Task: estimate the transition-state theory on rev-vdW-DF2//r2SCAN+rVV10 result for the reaction benzotriazole → C6H4N3* + H* (by N-H scission) on bare molybdenum(110) (1.12 nm² cell, gas at 10 Pa) (remark: this method missed its lab check on sticking probabilities; with estimated vibrations).
Answer: log10 of net reaction events per site per second at 150 °C, disregarding competing reactions 3.1, log10 of net reaction events per site per second at 250 °C, disregarding competing reactions 4.2, log10 of net reaction events per site per second at 350 °C, disregarding competing reactions 4.3 and log10 of net reaction events per site per second at 450 °C, disregarding competing reactions 4.3

Q: What does PBE0-D3(BJ)//ωB97X-D3(BJ) give for the gas-phase electron-impact dissociative ionization e + H3PO3 → PO(OH)2⁺ + H + 2e (parent molecule: phosphonic acid) (remark: not checked against measurements)?
A: The thermodynamic threshold (T = 0 K) is 11.92 eV.

Q: What does PBEsol ΔSCF on r2SCAN geometries give for a Si–H defect pair (Si_In–H_i) in bixbyite indium oxide (Ia-3) (charge +2, on the In site with 6 O at 2.13 to 2.23 Å, atom: In with 6 O at 2.08 to 2.57 Å, 3.8 Å from the defect) (remark: such values missed their lab check, which had only other elements)?
A: The In 3d core-level shift relative to the same site in the perfect crystal is 0.84 eV and the In 3d core-level shift with respect to the site-averaged pristine bulk value is 0.85 eV.

Q: What does ωB97M-V/SMD//B3LYP-D4 with 12 explicit outer waters give for the aqueous equilibrium [Ga(H2O)6]³⁺ + C2H4O7P2⁴⁻ ⇌ [Ga(C2H5O7P2)(OH)(H2O)2]⁻ + 3 H2O (ligand, in any protonation state: 1-hydroxyethane-1,1-diphosphonate) (remark: this method missed its lab check; the method's mean absolute error on like measurements is 1.8 log units)?
A: The decadic logarithm of the complexation constant at 25 °C is 15.7 and the standard-state reaction Gibbs free energy (25 °C) is -89.3 kJ mol⁻¹.

Q: What does HISS give for a P atom occupying an O lattice site (P_O) in alpha-quartz silica (net spin 1 μB at charge +4 and 0 μB at charge +3, in a metastable form at charge +3) (remark: it has rearranged away from the named sites; one charge is never the lowest (negative U); a lower electronic state was found; an unsure charge correction; this method missed its lab check)?
A: The (4+/3+) defect level above the top of the valence band is 3.99 eV and the (4+/3+) defect level below the bottom of the conduction band is 4.98 eV.

Task: estimate the r2SCAN result for a Zn atom (neighbours O at 1.96, 1.96 and 2.08 Å; nearest metal Zn at 2.89 Å; 1.95 Å from the defect) at an O vacancy holding one H (charge 0; as H on metal; the missing O was bonded to 1 Ga and 2 Zn; nearest metals Ga at 1.8 Å, Zn at 1.9 Å, Zn at 2.1 Å, Zn at 2.8 Å and Zn at 3.8 Å) in low-density amorphous structure of InGaZnO4 at 5.24 grams per cubic centimetre (remark: a learned potential made the glass; it may ionize in a larger cell; this form is never the stable one in HSE06).
Answer: site-projected s spin magnetisation (PAW sphere) 0.056 electrons, on-site p spin magnetisation within the PAW radius 0.041 electrons and on-site d spin population (PAW sphere) 0.005 electrons

Q: What does transition-state theory with Eckart tunneling on ωB97M-V//ωB97X-D3(BJ) give for the gas-phase ligand exchange Ir(Me-amd)(CO)2 + BH3 → IrH(CO)2 + BH2N(C(CH3)(NCH3))(CH3) (Me-amd: N,N'-dimethylacetamidinate) (remark: not checked against measurements; in ωB97M-V at 300 °C it's limited by the products' separation, so only an upper bound; overstated, as the saddle lies below the reactants; the pair may be trapped as a complex)?
A: The log₁₀[k∞(100 °C)/(cm³ molec⁻¹ s⁻¹)] is -11.9, the log₁₀[k∞(200 °C)/(cm³ molec⁻¹ s⁻¹)] is -10.8, the log₁₀[k∞(300 °C)/(cm³ molec⁻¹ s⁻¹)] is -10.1 and the log₁₀[k∞(400 °C)/(cm³ molec⁻¹ s⁻¹)] is -9.7.

Task: estimate the rev-vdW-DF2 result for AlCl2* on Rh(211) (remark: some starts fell apart, so it may be short-lived).
Answer: net adsorbate charge (Bader partitioning of the electron density) 0.78 e, adsorbate-induced work function change, one adsorbate per 1.07 nm² 0.09 eV and maximum harmonic vibrational wavenumber of the adsorbate 455 cm-1

Q: What does r2SCAN give for the (100) surface of ZrN (Fm-3m) (16.1 Å slab, relaxed in the 1×1 cell, cut between atomic planes 2.29 Å apart, with Zr and N outermost on both sides, for the outermost N atom)?
A: The outward displacement from the ideal bulk position is 0.04 Å, the in-plane displacement from the bulk position is 0.00 Å, the Bader charge is -1.91 e and the shortest nitrogen-zirconium distance is 2.299 Å.

Q: What does r2SCAN+rVV10 give for rock-salt Al0.83Sc0.17N doped with 16.7 at.% In (cation basis) (stress-free, one quasi-random Al32Sc8In8N48 cell) (remark: this method missed its lab check)?
A: The E − Ewz is 308.0 meV per formula unit.

Task: estimate the r2SCAN+rVV10 result for the reaction N-H* + Si2Cl6 → N-Si(SiCl3)Cl2* + HCl (first ligand exchange; SiCl3 = trichlorosilyl) on dimerized silicon (100)-(2×1) whose dimers each carry one hydrogen atom and one NH2 group, the latter always on the same side of the row (1.18 nm² cell) (remark: not checked against measurements).
Answer: binding energy of the reactant to the surface (negative if bound) -0.66 eV, overall reaction energy ΔE (isolated reactants → isolated products) -0.23 eV, pre-desorption reaction energy E_rxn (vs. separated reactants) -1.03 eV and desorption energy of the gas-phase product 0.80 eV

Q: What does ωB97M-V//ωB97X-D3(BJ) give for the gas-phase dissociative ionization e⁻ + HfCp2Me → HfCp2⁺ + CH3 + 2 e⁻ (remark: not checked against measurements)?
A: The thermodynamic threshold (T = 0 K) is 8.53 eV.

Q: What does r2SCAN+rVV10//rev-vdW-DF2 give for solid AsF5 (molecular crystal, space group P63/mmc, 2 formula units per primitive cell) (remark: the same calculation in rev-vdW-DF2 missed its lab check on differences between like compounds; melting and decomposition are ignored)?
A: The decadic logarithm of the saturation pressure p_sat in Pa at -175 °C is -10.1, the decadic logarithm of the saturation pressure p_sat in Pa at -125 °C is -2.3, the decadic logarithm of the saturation pressure p_sat in Pa at -75 °C is 1.5, the decadic logarithm of the saturation pressure p_sat in Pa at 25 °C is 5.2 and the solid–vapour equilibrium temperature at 1 Torr is 210 K.

Q: What does r2SCAN+rVV10 give for the reaction Si-N + H2 → Si-H + H-N of one molecule with one Si-N bond in a-SiN:H with 20 at.% H (Si44N62H26 model) (at one 1.71 Å bond picked as typical, with the attacked Si bonded to 4 N, and the leaving N to 3 Si at angles of 117° and 126° to the bond) (remark: not checked against measurements; the glass is a bond-switching model)?
A: The ΔE(free molecule + empty glass → pre-reaction complex) is 0.09 eV.

Task: estimate the PBE0-D3(BJ)//ωB97X-D3(BJ) result for the gas-phase dissociative ionization e⁻ + GeH2(tBu) → GeH2 + tBu⁺ + 2 e⁻ (remark: not checked against measurements).
Answer: thermodynamic threshold (T = 0 K) 8.53 eV

Q: What does PBEsol + transition-state theory with r2SCAN vibrations give for Os2Al3 (I4/mmm) (0.2 at.% excess Al) (remark: the same calculation in r2SCAN missed its lab check on diffusion in compounds; a lower path may exist; uses lower magnetic states in which it wasn't relaxed)?
A: The Ea of the formula-unit net-transport diffusivity (not tracer) at 300 °C, ⊥ c is 3.68 eV, the log10 D of whole formula units (D in cm²/s, net transport, not tracer) at 100 °C, perpendicular to the c axis is -50.4, the log10 D of whole formula units (D in cm²/s, net transport, not tracer) at 300 °C, perpendicular to the c axis is -33.9 and the log10 D of whole formula units (D in cm²/s, net transport, not tracer) at 400 °C, perpendicular to the c axis is -29.0.

Q: What does HSE06 on r2SCAN+rVV10 geometries give for lutetium-doped HfO2 in the polar Pca2_1 phase, Lu on 12.5% of cation sites with compensating V_O on 3.12% of O sites (stress-free, one quasi-random Hf28Lu4O62 cell, lowest unconstrained path found for polarization reversal in 32 formula units)?
A: The calculated band gap Eg (at the transition state) is 5.66 eV.

Task: estimate the RPBE ΔSCF on r2SCAN+rVV10 geometries result for an F atom (bonded to Mo; F-Mo 1.83 Å; one of 2 alike) of intact adsorbed MoF6 on clean (111) surface of copper (coverage 1.14 per nm²) (remark: not checked against measurements; a charge-transfer final state, so the main line may lie higher).
Answer: F 1s CLS vs. Mo-bonded F in gas-phase MoF6 (WF of the adsorbate-free surface added) -4.79 eV

Q: What does HSE06-D3(BJ)//r2SCAN+rVV10 with a ωB97M-V cluster correction give for the etch step (*Ge)2GeCl2 + Cl2(g) → (*Ge)GeCl3 + *GeCl (Cl2 breaking the Ge-Ge back bond; once the site has reacted with 1 Cl2) on mono-Cl-terminated Ge(100)-(2×1) (one Cl bonded to each dimer atom) (1.28 nm² cell) (remark: not checked against measurements; includes the strain of a crowded layer)?
A: The adsorption energy E_ads prior to reaction, with negative values for exothermic adsorption is -0.23 eV and the reaction energy relative to the separated reactants is -2.18 eV.

Task: estimate the HISS result for missing O atom with Cl added, near the boundary of amorphous Al2O3 on amorphous InGaZnO4 (1.5 Å into the amorphous InGaZnO4 from interface 1) (remark: one site in one model; shallow levels aren't counted).
Answer: stable defect charge from VBM to CBM of amorphous InGaZnO4 1 e

Q: What does r2SCAN with semicore states give for an O atom (bonded to 2 Ga and 1 Zn at 1.80 to 2.02 Å) in amorphous gallium-zinc oxide (2:1 Ga:Zn) (defect-free, quenched sample 1) (remark: such values missed their lab check; a learned potential made the glass)?
A: The electric quadrupole coupling constant C_Q of the O-17 nucleus is 4.92 MHz.

Task: estimate the r2SCAN+rVV10 result for the (011) wall between head-to-tail 90° domains in the polar o-phase (Pca21) of Hf0.75Zr0.25O2 (a twin that exchanges b and c, by the operation (a,c,-b), cations ordered with one Zr in each 12-atom cell) (remark: not checked against measurements).
Answer: calculated band gap Eg (of a single domain, on the supercell's k-mesh) 4.70 eV, calculated band gap Eg (with the walls, on the supercell's k-mesh) 4.23 eV, valence-band edge shift with respect to the single domain 0.07 eV, CBM shift with respect to the single domain -0.40 eV and size of the potential step across the wall 0.39 eV

Task: estimate the r2SCAN result for TaN (tantalum nitride) (P-6m2) (WC-type structure, in uniaxial strain normal to (11-20), lateral lattice held).
Answer: ΔV/V0 at 1.2% tensile strain 1.2 %, ΔV/V0 at 3% tensile strain 3.0 %, ΔV/V0 at 6% tensile strain 6.0 %, ΔV/V0 at 9% tensile strain 9.0 %, ΔV/V0 at 12% tensile strain 12.0 % and ΔV/V0 at 15% tensile strain 15.0 %

Task: estimate the LDA result for yttrium-doped ZrO2 in the polar Pca2_1 phase, Y on 6.25% of cation sites with compensating V_O on 1.56% of O sites ((001) film at -2% biaxial strain, one quasi-random Zr30Y2O63 cell, uniform polarization reversal through the tetragonal structure) (remark: not checked against measurements).
Answer: polarization switching barrier 23.8 meV per formula unit, energy offset of the reversed-polarization state from the starting state, without dopant migration 14.9 meV per formula unit and spontaneous polarization Ps (half the switched charge along c) 54.1 μC cm⁻²

Task: estimate the a collision-limit estimate on PBE0-D3(BJ) result for the gas-phase reaction PbCl3 → PbCl2 + Cl (remark: not checked against measurements).
Answer: log10 of an upper bound on the high-pressure rate constant in s⁻¹ at 200 °C 3.4, log10 of an upper bound on the high-pressure rate constant in s⁻¹ at 300 °C 5.7 and log10 of an upper bound on the high-pressure rate constant in s⁻¹ at 400 °C 7.2

Task: estimate the RPBE result for Ti vacancy (V_Ti) diffusion in alpha-titanium (path: a nearest-neighbour hop in the basal plane) (remark: the same calculation in PBEsol missed its lab check).
Answer: lowest eigenvalue of the saddle-point elastic dipole tensor relative to the orientation-averaged ground state (positive for lattice expansion) -6.2 eV, intermediate principal component of the activation elastic dipole, saddle point minus orientation-averaged ground state (positive if it expands the crystal) -1.2 eV and largest eigenvalue of ΔPij = Pij(saddle) − ⟨Pij(ground state)⟩ averaged over orientations (positive for lattice expansion) 4.4 eV

Q: What does r2SCAN on HSE06 geometries give for an interstitial Fe atom (Fe_i) in monoclinic hafnium oxide (P2_1/c) (charge +1, spin 3/2, about Ci symmetry, nucleus: O with 4 Hf at 2.16 to 2.26 Å, 3.11 Å from the atom with the most spin, mean of 2 alike)?
A: The Voronoi spin population of the atom is -0.010 electrons.

Task: estimate the PBEsol result for a Ga–vacancy defect pair (Ga_Mg–V_Mg) in MgO (magnesium oxide) (in the lowest form on its migration path) (remark: a rival form or path lies close; not checked against measurements).
Answer: relaxation volume of the defect with charge -1, electron chemical potential at the VBM 1.3 Å^3 and Ω_rel for q = -1 with EF at the conduction-band minimum -8.4 Å^3

Q: What does PBEsol give for scandium-doped wurtzite GaN (41.7% of cation sites) ((0001) film at +2% biaxial strain, one quasi-random Ga28Sc20N48 cell, single domain) (remark: the same calculation in r2SCAN+rVV10 missed its lab check)?
A: The effective piezoelectric coefficient d33,f of a clamped film along the film normal is 20.38 pm/V.

Q: What does HSE06 give for Be-Si co-doped wurtzite AlN with 4.17% Be and 4.17% Si on the cation sites (stress-free, one quasi-random Al44Be2Si2N48 cell, single domain) (remark: not checked against measurements)?
A: The piezoelectric modulus e33 is 1.49 C/m², the piezoelectric modulus e31 is -0.57 C/m², the piezoelectric modulus e15 is -0.29 C/m² and the substrate-clamped piezoelectric coefficient (e31,f) is -0.99 C/m².

Q: What does rev-vdW-DF2 give for K (single atom) / free-standing pristine 1L 1H-TaS2 (where it lands) (remark: the same calculation in r2SCAN+rVV10 missed its lab check)?
A: The magnitude of z relative to the sheet midplane is 3.93 Å.

Q: What does LDA give for Ba-doped SrTiO3 perovskite (4 Ba replacing Sr per 8 f.u.) (one quasi-random cell, (001) film at -2% biaxial strain, space group P42mc, pseudocubic axes a ≤ b, single domain at 0 K and fixed strain) (remark: the same calculation in r2SCAN+rVV10 missed its lab check; for one orientation of the dopants; the cell is polar, so this may be a frozen ferroelectric's response; r2SCAN+rVV10 missed a lab check of how strain shifts anatase's soft mode; omits the quantum motion that keeps real SrTiO3 non-polar)?
A: The out-of-plane induced polarization at 1 MV/cm (softer sense) is 3.24 μC cm⁻² and the energy-storage density W at 1 MV/cm normal to the film in the softer sense is 1.65 J/cm³.